Computed values

1. interstitial O near the interface of amorphous Al2O3 on amorphous In3GaZn2O8, 0.3 Å into the amorphous Al2O3 from interface 1, bonded to 3 Al at charge 0, bonded to 3 Al + 1 In at charge -2: DFT-HSE06 (remark: one site in one model; the defect moves or rebonds away from this site; this method missed its lab check; includes rebonding) offset ΔQ of the potential energy minima in the configuration coordinate diagram, 0/-2 17.7 amu^½ Å
2. Zn_Si point defect close to the interface of amorphous SiO2 on amorphous InGaZnO4, 5.7 Å into the amorphous SiO2 from interface 2, at a site bonded to 4 O: DFT-HSE06 (remark: one site in one model; includes a wider rearrangement of the stack; involves a charge at which the stack's own anions bond to each other; this method missed its lab check; includes rebonding) offset ΔQ of the potential energy minima in the configuration coordinate diagram, 0/-2 26.2 amu^½ Å